{"formula": "orthorhombic intermetallic Y2Ir5Zn5", "sg": "Pmmm", "xc": "DFT (r2SCAN)", "average QTAIM atomic volume of Y [Å³]": 15.3, "average QTAIM atomic volume of Ir [Å³]": 21.4, "average QTAIM atomic volume of Zn [Å³]": 12.3}
{"formula": "monoclinic intermetallic Ca2MnRh2", "sg": "C2/c", "xc": "DFT (r2SCAN)", "average QTAIM atomic volume of Ca [Å³]": 14.3, "average QTAIM atomic volume of Mn [Å³]": 18.8, "average QTAIM atomic volume of Rh [Å³]": 28.5}
{"formula": "tetragonal SrLa5Te8 (strontium lanthanum telluride)", "sg": "I-4", "xc": "r²SCAN+rVV10", "average QTAIM atomic volume of Sr [Å³]": 19.6, "average QTAIM atomic volume of La [Å³]": 23.4, "average QTAIM atomic volume of Te [Å³]": 40.0}
{"formula": "tetragonal PrCo2B2 (praseodymium cobalt boride)", "sg": "I4/mmm", "xc": "DFT (r2SCAN)", "average QTAIM atomic volume of Pr [Å³]": 19.1, "average QTAIM atomic volume of Co [Å³]": 11.4, "average QTAIM atomic volume of B [Å³]": 11.2}
{"formula": "monoclinic CuAu2InO6 (copper gold indium oxide)", "sg": "C2/c", "xc": "r²SCAN+U+rVV10", "average QTAIM atomic volume of Cu [Å³]": 10.2, "average QTAIM atomic volume of Au [Å³]": 17.8, "average QTAIM atomic volume of In [Å³]": 12.2, "average QTAIM atomic volume of O [Å³]": 11.5}
{"formula": "triclinic KTlGeTe3", "sg": "P-1", "xc": "r²SCAN+rVV10", "average QTAIM atomic volume of K [Å³]": 22.5, "average QTAIM atomic volume of Tl [Å³]": 32.9, "average QTAIM atomic volume of Ge [Å³]": 20.3, "average QTAIM atomic volume of Te [Å³]": 45.4}
{"formula": "HfNb2Pd9", "sg": "I4/mmm", "xc": "DFT (r2SCAN)", "average QTAIM atomic volume of Hf [Å³]": 12.5, "average QTAIM atomic volume of Nb [Å³]": 12.9, "average QTAIM atomic volume of Pd [Å³]": 16.4}
{"formula": "K3Na3VCl8", "sg": "R-3m", "xc": "r²SCAN+U+rVV10", "average QTAIM atomic volume of K [Å³]": 20.6, "average QTAIM atomic volume of Na [Å³]": 9.3, "average QTAIM atomic volume of V [Å³]": 11.8, "average QTAIM atomic volume of Cl [Å³]": 34.1}
{"formula": "tetragonal Ta2CoB2 (tantalum cobalt boride)", "sg": "P4/mbm", "xc": "DFT (r2SCAN)", "average QTAIM atomic volume of Ta [Å³]": 12.2, "average QTAIM atomic volume of Co [Å³]": 11.6, "average QTAIM atomic volume of B [Å³]": 9.9}
{"formula": "monoclinic C14H12BF2NO2", "sg": "Cc", "xc": "r²SCAN+rVV10", "average QTAIM atomic volume of C [Å³]": 10.5, "average QTAIM atomic volume of H [Å³]": 6.3, "average QTAIM atomic volume of B [Å³]": 1.1, "average QTAIM atomic volume of O [Å³]": 14.7, "average QTAIM atomic volume of N [Å³]": 12.0, "average QTAIM atomic volume of F [Å³]": 15.1}
{"formula": "Cs2CuMnS4", "sg": "Fddd", "xc": "r²SCAN+rVV10", "average QTAIM atomic volume of Cs [Å³]": 37.0, "average QTAIM atomic volume of Cu [Å³]": 13.1, "average QTAIM atomic volume of Mn [Å³]": 10.3, "average QTAIM atomic volume of S [Å³]": 31.6}
{"formula": "rhombohedral Mg2(BO3)F", "sg": "R-3c", "xc": "DFT (r2SCAN)", "average QTAIM atomic volume of Mg [Å³]": 5.2, "average QTAIM atomic volume of B [Å³]": 1.7, "average QTAIM atomic volume of O [Å³]": 19.9, "average QTAIM atomic volume of F [Å³]": 20.9}